DFT results

crystal & symmetry & system & theory & bulk modulus [GPa] & experiment \\
\hline
β-brass (CuZn) & - & - & r²SCAN & 134 & bulk modulus 116 GPa \\
V & Im-3m & - & GGA-PBE & 185 & bulk modulus 160 GPa (298 K) \\
Rb4ICl3 & Pm-3m, cubic & - & PET-OMAD-S (machine-learned potential) & 14 & - \\
RbLiSe & P4/nmm & - & GGA-PBEsol & 24 & - \\
HfTiC & R3m & - & PET-OMat-S (machine-learned potential) & 135 & - \\
TaMoN2 & Imm2 & - & GGA-PBEsol & 368 & - \\
Ni3Y2S2 & R-3m & - & GGA-PBEsol & 92 & - \\
w-InN & - & -0.5% uniaxial strain along [0001] & GGA-PBEsol & 136 & unstrained InN (wurtzite, P63mc): bulk modulus 139 GPa (from measured elastic constants) \\